Computed values

Compound, System, Theory, Back-bond scission count per cell
"initially bare ZrN(100), after replacing 2.4 N per nm² by 3 Cl each", 0.84 nm² cell, r2SCAN+rVV10, 0
"tetragonal SrTiO3(001), SrO-ended, hydroxylated and restructured, bearing OH bridged between two Sr as well as lattice OH, with 3.3 OH nm⁻² replaced by F", 1.21 nm² supercell, r2SCAN+rVV10, 0